First-principles data

r2SCAN-L gives Se substituting for As in AgIn2AsS2 (I-4m2) (1 in 5) (remark: doubtful: it includes the strain energy of another functional's geometry) a substitution energy of -0.05 eV.
HSE06 gives the (100) face of La₂Ni₂Ga (P4/mbm, tetragonal) (10.8 Å thick) a density of states within about 0.2 eV of the Fermi level of 0.626 states/eV per atom.
r2SCAN gives Rb₂KOCl (Cmcm, orthorhombic) an electron effective mass of 0.42 electron masses.
r2SCAN predicts that Hf₇Nb₁₃MoW₇C₂₁ (R3, rhombohedral) has a density of states within about 0.4 eV of the Fermi level of 0.308 states/eV per atom.
PBEsol gives the (11-20) surface of TiTa2Mo6 (P-31m) (7.7 Å film) a density of states within about 0.2 eV of the Fermi level of 0.909 states/eV per atom.
BEEF-vdW gives Mo3P (C2) a density of states within about 0.4 eV of the Fermi level of 0.714 states/eV per atom.
HSE03 predicts that the (110) face of Pd₃Te (I4̄, tetragonal) (14.4 Å thick) has a density of states within about 0.2 eV of the Fermi level of 0.306 states/eV per atom.
HSE06 gives Ti substituting for In in InGa3As2Sb2 (C2) (1 in 4) a computed widest gap near the Fermi level of 0.991 eV, a computed gap between filled and empty levels of 0.991 eV, a net spin moment of the cell of 1 μB and a largest spin moment on one atom of 0.918 μB.
PBEsol predicts that the (110) face of Mn₄FeAl₅ (P4/mmm, tetragonal) (7.9 Å thick) has a mean distance to the nearest neighbour of 2.510 Å, a distance between the film's outermost nuclei of 6.383 Å and a shortest distance between two atoms of 2.431 Å.
PBEsol+D3(BJ) predicts that the (110) face of NaCuC₂ (P4/mmm, tetragonal) (7.9 Å thick) has an ionization energy of 5.18 eV.
HSE06 gives BaPtGaPbGe (Aem2, orthorhombic) a volume of 24.3 Å³ per atom.
HSE06 gives the (0001) surface of Sr3CoC3N3 (P63/m) (5.3 Å film) a computed smallest direct gap of 0.983 eV.
vdW-DF2 predicts that Br on the Te site (site 7 of 7) in Bi₃Sb₃Se₂Te₇ (P3m1, trigonal) (on 1 of 21 sublattice sites) has a computed widest gap near the Fermi level of 0.367 eV and a computed gap between filled and empty levels of 0.000 eV.
r2SCAN predicts that a neutral P vacancy defect in NiAs-type aluminium phosphide (48 atoms per supercell) has a density of states within about 0.4 eV of the Fermi level of 0.114 states/eV per atom.
HSE06 predicts that Ru₃PtGa₄ (R3̄m, rhombohedral) has a computed band gap of 0.00 eV.
PBEsol predicts that the (100) face of Ti₂W₂CN (I4̄m2, tetragonal) (8.4 Å thick) has a surface energy of 2.38 J/m².
PBEsol+SOC gives H₂MnOCl₂ (Pnma, orthorhombic) a magnetic moment of 0.83 μB per atom.
HSEsol gives the (100) surface of Cs2UO4 (I4/mmm) (10.9 Å film) a computed band gap of 2.98 eV.
r2SCAN gives F on the Cl site (next to 1 Au) in Cs₂CuAuCl₆ (I4/mmm, tetragonal) (on 1 of 18 sublattice sites) a lattice constant a of 7.182 Å, a lattice constant c of 10.84 Å, a mean distance from the doped site to its nearest neighbour of 2.010 Å and a change in volume per atom of -1.180 %.
HISS gives the (010) surface of Bi3InTe6 (Cmc21) (7.6 Å film) a computed band gap of 1.56 eV.
r2SCAN gives TaW₆Al (P4/mmm, tetragonal) a lattice constant a of 4.485 Å and a lattice constant c of 6.363 Å.
BEEF-vdW predicts that the (100) face of Hf₄VN₄ (I4/m, tetragonal) (13.8 Å thick) has a work function of 2.96 eV.
PBEsol predicts that HfMn₃Pt₁₂ (P4/mmm, tetragonal) has a density of states within about 0.4 eV of the Fermi level of 0.716 states/eV per atom, a spin polarisation near the Fermi level of 31.76 % and a largest spin moment on one atom of 3.838 μB.
LDA gives In on the Mo site in MoP₂ (molybdenum diphosphide) (Cmc2₁, orthorhombic) (dopant: In, 25%) a density of states within about 0.4 eV of the Fermi level of 0.283 states/eV per atom.
HSE06 predicts that Na₂TiTeO₆ (R3̄, rhombohedral) has an electron effective mass of 0.54 electron masses.
r2SCAN gives ordered Cs₀.₅Rb₁.₅LiSb (Pm, monoclinic) a formation energy of -0.61 eV per atom.
optPBE-vdW predicts that ZrAuGa (P6₃mc, hexagonal) (remark: doubtful: it includes the strain energy of another functional's geometry) has a formation energy of -0.59 eV per atom.
r2SCAN gives the (110) face of Sr₄ZnIn₃ (P4/mmm, tetragonal) (5.6 Å thick) (remark: doubtful) a density of states within about 0.2 eV of the Fermi level of 0.664 states/eV per atom.
HISS gives MnAu₅Cu (P4/mmm, tetragonal) a density of states within about 0.4 eV of the Fermi level of 0.186 states/eV per atom, a spin polarisation near the Fermi level of -0.81 % and a largest spin moment on one atom of 4.639 μB.
r2SCAN-L gives RuRh2Pt6 (C2/m) a volume of 15.1 Å³ per atom.
HSE06 gives a neutral P interstitial in Ga₃P₂As (Pmn2₁, orthorhombic) (24-atom supercell, elemental reference states) (remark: doubtful: it includes the strain energy of another functional's geometry) a formation energy of 3.82 eV.
HSE06 gives the (100) surface of MgCdZn3Te5 (Imm2) (6.6 Å film) a surface energy of 0.30 J/m².